{"compound": "amorphous HfO2 with 6.7 OH per nm²", "system": "surface O atom (bonded to 2 Hf, and to C of the adsorbate; 1.8 Å below the adsorbate-free surface's top heavy atom) beside reacted CH2 (turned into CH3 (with H from the slab, on O)), coverage 0.84 per nm²", "method": "HSE06 ΔSCF on r²SCAN+rVV10 geometries", "remark": "its lab check passed, but had no case like this; one small patch, and a learned potential made the glass; other products may be lower", "EB(O 1s) (adsorbate-free surface E_vac = 0, calibrated to one experimental line) [eV]": 535.91, "O 1s core-level shift with respect to the substrate line [eV]": 1.56}
{"compound": "a-SiO₂ functionalized with OH at 4.1 groups/nm²", "system": "O atom (in a molecule with no bond to the surface; bonded to C; one of 2 alike) of intact adsorbed CoCp(CO)2, coverage 0.69 per nm²", "method": "r²SCAN ΔSCF on r²SCAN+rVV10 geometries", "remark": "its lab check passed, but had no case like this; one small patch, and a learned potential made the glass; the surface is metastable, as it has a lower form", "EB(O 1s) (adsorbate-free surface E_vac = 0, calibrated to one experimental line) [eV]": 538.74, "O 1s core-level shift with respect to the substrate line [eV]": 0.54, "O 1s CLS in the initial-state approximation, relative to the substrate peak [eV]": 1.09, "relaxation contribution to the O 1s chemical shift with respect to the substrate peak [eV]": -0.55}
{"compound": "a-Al₂O₃ functionalized with OH at 7.2 groups/nm²", "system": "surface O atom (bonded to H and 2 Al; donating an H bond to O; 2.5 Å below the adsorbate-free surface's top heavy atom) beside intact adsorbed InMe3, coverage 0.90 per nm²", "method": "PBEsol ΔSCF on r²SCAN+rVV10 geometries", "remark": "its lab check passed, but had no case like this; one small patch, and a learned potential made the glass; the surface is metastable, as it has a lower form; at best metastable, as a reacted form is lower; a bond of the surface opens", "EB(O 1s) (adsorbate-free surface E_vac = 0, calibrated to one experimental line) [eV]": 537.68, "O 1s core-level shift with respect to the substrate line [eV]": 1.63}
{"compound": "(110) surface of molybdenum with a 2×1 superstructure of oxygen in threefold hollows at half-monolayer coverage", "system": "O atom (bonded to C and Hf; one of 2 alike) of intact adsorbed Hf(OMe)4, coverage 0.89 per nm²", "method": "PBEsol ΔSCF on r²SCAN+rVV10 geometries", "remark": "its lab check passed, but had no case like this; the hole is probably overscreened in this small cell", "BE(O 1s) relative to the Fermi edge with single-line experimental calibration [eV]": 531.47}